{"formula": "amorphous Al2O3 with 7.2 OH per nm²", "case": "reaction OH* + nPrCOOH → C4H7O2* + H2O (nPrCOOH = butanoic acid), 1.11 nm² cell, gas at 10 Pa", "xc": "transition-state theory on rev-vdW-DF2//r2SCAN+rVV10", "remark": "this method missed its lab check on sticking probabilities; one patch of a glass that a learned potential made; other bonds change too; the slab has a lower form; with estimated vibrations", "log10 of the net rate per site in s⁻¹ at 150 °C, ignoring competing reactions": 4.4, "log10 of the net rate per site in s⁻¹ at 250 °C, ignoring competing reactions": 4.4, "log10 of the net rate per site in s⁻¹ at 350 °C, ignoring competing reactions": 4.3, "log10 of the net rate per site in s⁻¹ at 450 °C, ignoring competing reactions": 3.8}
{"formula": "AlCl3 adsorbed on β-Si3N4(0001) with 6.0 Cl and 6.0 NH per nm²", "case": "coverage 0.67 per nm², intact", "xc": "rev-vdW-DF2//r2SCAN+rVV10", "remark": "not checked against measurements; counts from the monomer, though the vapour can be largely dimers", "energy of adsorption, negative when adsorption is favorable [eV]": -0.42}
{"formula": "O vacancy with two H inside, in amorphous InZnO (cation ratio In:Zn = 1:2)", "case": "site average, EF at the conduction-band edge, referenced to ½O2 and ½H2", "xc": "HISS", "remark": "a learned potential made the glass; not checked against measurements", "energy of formation for charge state +2 [eV]": 2.78, "energy of formation for charge state 0 [eV]": 3.60}
{"formula": "B-Ta2O5", "case": "F-for-O substitution (FO), 8f site, 2-fold Ta coordination, ⟨d⟩ = 1.92 Å", "xc": "r2SCAN with HSE06 band edges", "remark": "a further charge may be stable; this method missed its lab check", "highest stable charge state [e]": 1, "lowest stable defect charge state [e]": 0.00}
{"formula": "AlN(0001) with a mixed termination of 75% Al–NH2 and 25% Al–NH3, after Cl replaces 9.0 × 10¹⁴ NH2 per cm²", "case": "1.00 nm² surface cell", "xc": "HSE06//r2SCAN+rVV10", "remark": "the polar slab has an unscreened field", "vacuum potential energy step change from the unmodified surface, relative to the deep-slab potential [eV]": 2.23}
{"formula": "gas-phase reaction e + WO(NH2) → W(NH2) + O⁺ + 2e", "xc": "PBE0-D3(BJ)//ωB97X-D3(BJ)", "remark": "not checked against measurements; a ground state's spin is unsure", "0 K thermochemical limit for the reaction [eV]": 21.26}
{"formula": "a free-standing (110) film of 7 cation layers cut from polar orthorhombic (Pca21) ZrO2", "case": "polar axis c, bare", "xc": "r2SCAN+rVV10", "remark": "not checked against measurements", "surface excess stress parallel to the cell edge of length 5.08 Å (positive values indicate tension) [N/m]": -1.70, "surface stress in the in-plane direction orthogonal to the 5.08 Å edge of the surface cell (positive values tensile) [N/m]": 3.36, "magnitude of the shear component of the surface stress along the 5.08 Å axis [N/m]": 0.75}
{"formula": "CH2N(a) → CH2(a) + N(a) on the Si-terminated (112) face of the tetragonal polymorph of WSi2", "xc": "harmonic transition-state theory on rev-vdW-DF2", "remark": "this method missed its lab check on barriers; the surface itself rearranges", "log10 of the forward rate constant in s⁻¹ at 200 °C": 3.2, "log10 of the forward rate constant in s⁻¹ at 300 °C": 4.9, "log10 of the forward rate constant in s⁻¹ at 400 °C": 6.2, "log10 kb (s⁻¹ per site, unit coverages) at 300 °C": 0.6}
{"formula": "parallel-stacked PtSe2 (top)/GaSe (bottom) bilayer in the AbbA CaB configuration", "case": "stacking listed bottom to top, anions in uppercase, layers strained to a common in-plane lattice constant", "xc": "LDA", "remark": "not checked against measurements", "computed bandgap [eV]": 1.03}
{"formula": "SiBrCH3* → CH3* + SiBr* on the Si-terminated (10-11) surface of hexagonal MoSi2", "xc": "optB88-vdW//rev-vdW-DF2", "remark": "not checked against measurements", "ΔE of reaction with adsorbates at infinite separation [eV]": -0.06}
{"formula": "hydrolysis of the Si-Si bond in SiH2F-SiH3 (a cluster model of silicon) in aqueous solution", "case": "3 additional explicit water molecules, pure water, associative mechanism", "xc": "LC-ωPBE-D3(BJ)/SMD//B3LYP-D4", "remark": "this method missed its lab check; in ωB97M-V/SMD it lies below a neighboring minimum, so is no barrier from that side", "Gibbs activation energy ΔG‡ of TS1 measured from the separate reactants (2 H transfers with formation of the Si-O bond, 25 °C) [kJ/mol]": 57.6}
{"formula": "elementary step CHNH* + * → CNH* + H* on Mo(111)", "xc": "harmonic transition-state theory on RPBE//rev-vdW-DF2", "log10 of the forward rate constant in s⁻¹ at 200 °C": 10.6, "log10 of the forward rate constant in s⁻¹ at 300 °C": 11.0, "log10 of the forward rate constant in s⁻¹ at 400 °C": 11.3, "log10 kb (s⁻¹ per site, unit coverages) at 300 °C": 6.2}
{"formula": "the reaction cyclo[C(CHCH2)CHCHCHCH]* + O* → cyclo[C(CHCH)CHCHCHCH]* + OH* on Rh(211)", "xc": "r2SCAN+rVV10//rev-vdW-DF2", "remark": "the same calculation in rev-vdW-DF2 missed its lab check; the slab's lower magnetic state isn't used", "reaction barrier referenced to the separately adsorbed reactants [eV]": 1.11}
{"formula": "gas-phase reaction Pt(CH3)2(CO)2 → Pt(CO)2 + C2H6", "xc": "r2SCAN-D4//PBE0-D3(BJ)", "remark": "the same calculation in ωB97M-V missed its lab check on main-group barriers", "enthalpy of activation at 298 K for a single step [kJ/mol]": 184.8}
{"formula": "V_O + 2 H near the a-HfO2/a-InGa3Zn2O8 interface", "case": "1.4 Å deep in a-InGa3Zn2O8, measured from interface 1", "xc": "HSE06", "remark": "one site in one model; includes a wider rearrangement of the stack; not checked against measurements", "energy required to remove 2 H as free atoms, with the charge staying at +1 [eV]": 4.39}
{"formula": "4H-SiC (P63mc) with P on 1.56% of the Si sites (7.6×10²⁰ cm⁻³)", "case": "periodic array of neutral dopants, site beside 4 C (quasi-cubic), at the undoped r2SCAN lattice, site symmetry 3m", "xc": "r2SCAN", "remark": "not checked against measurements; another form is close in energy, and other methods may prefer it", "c-axis strain εc for an unconstrained cell [%]": -0.043, "lattice strain perpendicular to the c axis upon cell relaxation [%]": -0.049, "fractional lattice constant change divided by dopant number density [Å³]": -0.63, "computed Eg(strained) − Eg(unstrained) for the dopant-induced lattice strain alone [eV]": 0.000}